First-principles data

Task: estimate the r²SCAN+U result for SrFeNpO5 in C2/c.
Answer: mean Bader charge on strontium atoms 1.66 e, mean Bader charge on iron atoms 1.45 e, mean Bader charge on neptunium atoms 2.83 e and mean Bader charge on oxygen atoms -1.19 e

Q: What does r²SCAN+U give for CuMnAu2O6 in C2/c?
A: The mean Bader charge on copper atoms is 1.25 e, the mean Bader charge on manganese atoms is 2.00 e, the mean Bader charge on gold atoms is 1.23 e and the mean Bader charge on oxygen atoms is -0.95 e.

Task: estimate the r²SCAN+rVV10 result for C20H22N8Pd in P-1.
Answer: mean Bader charge on palladium atoms 0.87 e, mean Bader charge on carbon atoms 0.31 e, mean Bader charge on nitrogen atoms -1.00 e and mean Bader charge on hydrogen atoms 0.04 e

Q: What does r²SCAN give for GdScO3 (gadolinium scandate) in P6_3/mmc?
A: The mean Bader charge on gadolinium atoms is 2.16 e, the mean Bader charge on scandium atoms is 2.07 e and the mean Bader charge on oxygen atoms is -1.41 e.

Task: estimate the r²SCAN result for Rh3PtZn4 in P4/mmm.
Answer: mean Bader charge on rhodium atoms -0.47 e, mean Bader charge on platinum atoms -0.67 e and mean Bader charge on zinc atoms 0.52 e

Task: estimate the r²SCAN+rVV10 result for C15H6F3NO6S in P-1.
Answer: mean Bader charge on carbon atoms 0.42 e, mean Bader charge on hydrogen atoms 0.21 e, mean Bader charge on oxygen atoms -1.25 e, mean Bader charge on nitrogen atoms -1.28 e, mean Bader charge on sulfur atoms 3.32 e and mean Bader charge on fluorine atoms -0.66 e

Task: estimate the r²SCAN result for Ti6WAl3 in P2_1/m.
Answer: mean Bader charge on titanium atoms 0.84 e, mean Bader charge on tungsten atoms -2.06 e and mean Bader charge on aluminum atoms -0.99 e

Task: estimate the r²SCAN result for LaYCo2Si4 in Amm2.
Answer: mean Bader charge on lanthanum atoms 1.46 e, mean Bader charge on yttrium atoms 1.71 e, mean Bader charge on cobalt atoms -0.84 e and mean Bader charge on silicon atoms -0.37 e

Q: What does r²SCAN give for YScPdCu in F-43m?
A: The mean Bader charge on yttrium atoms is 1.61 e, the mean Bader charge on scandium atoms is 1.52 e, the mean Bader charge on palladium atoms is -1.88 e and the mean Bader charge on copper atoms is -1.25 e.

Q: What does r²SCAN give for GdYbRh2B2N2 in P4mm?
A: The mean Bader charge on gadolinium atoms is 1.86 e, the mean Bader charge on ytterbium atoms is 1.69 e, the mean Bader charge on rhodium atoms is -0.53 e, the mean Bader charge on boron atoms is 0.81 e and the mean Bader charge on nitrogen atoms is -2.06 e.

Q: What does r²SCAN give for ScNi2RuB in P4/mmm?
A: The mean Bader charge on scandium atoms is 1.62 e, the mean Bader charge on nickel atoms is -0.29 e, the mean Bader charge on ruthenium atoms is -0.66 e and the mean Bader charge on boron atoms is -0.37 e.

Task: estimate the r²SCAN result for La2AgAlS5 in Cmc2_1.
Answer: mean Bader charge on silver atoms 0.44 e, mean Bader charge on lanthanum atoms 1.93 e, mean Bader charge on aluminum atoms 2.33 e and mean Bader charge on sulfur atoms -1.33 e

Task: estimate the r²SCAN result for Eu2Mg17 in P6_3/mmc.
Answer: mean Bader charge on europium atoms 1.12 e

Q: What does r²SCAN give for LaZn2Si2 in P4/mmm?
A: The mean Bader charge on lanthanum atoms is 1.42 e, the mean Bader charge on zinc atoms is 0.04 e and the mean Bader charge on silicon atoms is -0.75 e.

Task: estimate the r²SCAN result for Zr6Fe2Au in Immm.
Answer: mean Bader charge on zirconium atoms 0.99 e, mean Bader charge on iron atoms -1.85 e and mean Bader charge on gold atoms -2.25 e

Q: What does r²SCAN+rVV10 give for C14H18Br2N2S2 in P-1?
A: The mean Bader charge on carbon atoms is 0.12 e, the mean Bader charge on hydrogen atoms is 0.00 e, the mean Bader charge on nitrogen atoms is -1.25 e, the mean Bader charge on sulfur atoms is 0.35 e and the mean Bader charge on bromine atoms is 0.00 e.

Task: estimate the r²SCAN result for Y3Pd5Si in Imma.
Answer: mean Bader charge on yttrium atoms 1.74 e, mean Bader charge on palladium atoms -1.11 e and mean Bader charge on silicon atoms 0.32 e

Q: What does r²SCAN give for Ta4Ru in I4/m?
A: The mean Bader charge on tantalum atoms is 0.33 e and the mean Bader charge on ruthenium atoms is -1.32 e.

Q: What does r²SCAN+rVV10 give for WSe4At in P-1?
A: The mean Bader charge on tungsten atoms is 1.34 e, the mean Bader charge on selenium atoms is -0.29 e and the mean Bader charge on astatine atoms is -0.20 e.

Q: What does r²SCAN give for Rb2Hf(PO4)2 in P-3?
A: The mean Bader charge on rubidium atoms is 0.89 e, the mean Bader charge on hafnium atoms is 2.85 e, the mean Bader charge on phosphorus atoms is 3.89 e and the mean Bader charge on oxygen atoms is -1.55 e.

Q: What does r²SCAN give for Na2AgAs in Cmcm?
A: The mean Bader charge on sodium atoms is 0.82 e, the mean Bader charge on silver atoms is -0.30 e and the mean Bader charge on arsenic atoms is -1.33 e.

Task: estimate the r²SCAN+U result for V3O7 (trivanadium heptoxide) in I4/mmm.
Answer: mean Bader charge on vanadium atoms 2.32 e and mean Bader charge on oxygen atoms -0.99 e

Task: estimate the r²SCAN result for CaZn3Al in I4mm.
Answer: mean Bader charge on calcium atoms 1.39 e, mean Bader charge on zinc atoms -0.64 e and mean Bader charge on aluminum atoms 0.54 e

Task: estimate the r²SCAN result for ScIrGe in P-62m.
Answer: mean Bader charge on scandium atoms 1.62 e, mean Bader charge on iridium atoms -1.17 e and mean Bader charge on germanium atoms -0.45 e

Task: estimate the r²SCAN result for Cs3PbF6 in P2_1/c.
Answer: mean Bader charge on cesium atoms 0.92 e, mean Bader charge on lead atoms 1.95 e and mean Bader charge on fluorine atoms -0.79 e

Q: What does r²SCAN give for Cs3Tm(PO4)2 in P-3m1?
A: The mean Bader charge on cesium atoms is 0.87 e, the mean Bader charge on thulium atoms is 2.32 e, the mean Bader charge on phosphorus atoms is 3.86 e and the mean Bader charge on oxygen atoms is -1.58 e.

Task: estimate the r²SCAN result for SmZnTl in P6_3/mmc.
Answer: mean Bader charge on samarium atoms 1.45 e, mean Bader charge on zinc atoms -0.27 e and mean Bader charge on thallium atoms -1.18 e

Q: What does r²SCAN give for Th3Pt4 in R-3?
A: The mean Bader charge on thorium atoms is 1.88 e and the mean Bader charge on platinum atoms is -1.41 e.

Q: What does r²SCAN+rVV10 give for Mg2CdSb2 in P3m1?
A: The mean Bader charge on magnesium atoms is 1.59 e, the mean Bader charge on cadmium atoms is 0.20 e and the mean Bader charge on antimony atoms is -1.68 e.

Q: What does r²SCAN+rVV10 give for AgIn5S8 in P-42m?
A: The mean Bader charge on silver atoms is 0.39 e, the mean Bader charge on indium atoms is 1.32 e and the mean Bader charge on sulfur atoms is -0.87 e.

Q: What does r²SCAN give for Ti4TaMn5 in P4/mmm?
A: The mean Bader charge on titanium atoms is 1.11 e, the mean Bader charge on tantalum atoms is 0.64 e and the mean Bader charge on manganese atoms is -1.02 e.

Q: What does r²SCAN+U give for Fr2Li2CoO4 in P-1?
A: The mean Bader charge on francium atoms is 0.84 e, the mean Bader charge on lithium atoms is 0.89 e, the mean Bader charge on cobalt atoms is 1.67 e and the mean Bader charge on oxygen atoms is -1.28 e.